Simulation summary

With TASK, we obtain for γ-SeO2 in Pmc2_1 (-2% isotropic strain within the (001) plane) a calculated minimum vertical band gap of 4.791 eV.

Calculations on B7N3P3As in Imm2 (under an applied pressure of 8 GPa) with DFT-HSE06 yield a longest P–X distance (X = first-shell neighbor) of 1.883 Å and a volumetric change of -3.253 %.

Calculations on Hf3VC3N in R3m with PET-MAD-S 1.6 (machine-learned potential) yield a volume of 11.4 Å3/atom.

Calculations on YCuSnS3 in P2_1/m with DFT-HSE06 yield a formation enthalpy of -1.20 eV atom⁻¹.

Calculations on LaRuFeSi2 in I-4m2 with DFT-HSE06 yield a wavenumber of the lowest-lying optical phonon at the Brillouin zone centre (negative if imaginary) of 131.1 cm-1.

Calculations on TaCoSi in F-43m with DFT-PBEsol yield a calculated VBM–CBM gap of 1.25 eV.

Calculations on PtCo3Si8 in Cmmm with DFT-PBEsol yield a volume of 13.2 Å3/atom.

Calculations on Ba3SSe2 in P-3m1 (+1% isotropic strain within the (11-20) plane) with DFT-HSE06 yield a strain component in the direction normal to (11-20) of -0.712 %.